Q: What does PET-MAD-S 1.6 (machine-learned potential) give for Cs4SeS4 (P-43m, No. 215) (+4.5% equibiaxial strain in (111))?
A: The energy relative to the unstrained cell is 10.19 meV/atom and the mean in-plane stress, positive in tension is 0.921 GPa.

Task: estimate the HSE06@PBE result for In2Ga2SSe3 (P3m1, No. 156) (uniaxially strained by +0.5% along [1-100]).
Answer: computed band gap 0.98 eV

Q: What does DFT (LDA) give for a sheet of PbSe (remark: doubtful)?
A: The electron affinity is 4.21 eV.

Q: What does rigid-ion Morse (force field) give for TiGeSi2O8 (Immm) (+2% biaxial strain in the (100) plane)?
A: The energy relative to the unstrained cell is 9.543 meV/atom and the mean in-plane stress, positive in tension is 7.913 GPa.

Task: estimate the DFT-PBEsol result for Pt2RuNiSi4 (Pm, No. 6).
Answer: net moment 0.03 μB per atom

Task: estimate the DFT (LDA) result for YAlS3 (P63/mmc, No. 194) (external pressure of 2.5 GPa).
Answer: enthalpy relative to the Pm-3m structure -349.6 meV/atom

Q: What does DFT (r2SCAN) give for MoAg (Cmmm, No. 65) (under biaxial strain of +2% in the (100) plane, other dimensions fixed)?
A: The density of states within about 0.2 eV of the Fermi level is 0.725 states/eV per atom, the mean Fermi velocity is 5.442 10⁵ m/s, the energy relative to the unstrained cell is 13.34 meV/atom and the mean in-plane stress, positive in tension is 6.448 GPa.

Q: What does DFT (r2SCAN) give for In2GaN3 (P3m1, No. 156)?
A: The lattice constant a is 3.420 Å, the lattice constant c is 8.430 Å, the density is 6.638 g/cm³ and the mean distance to the nearest neighbour is 2.050 Å.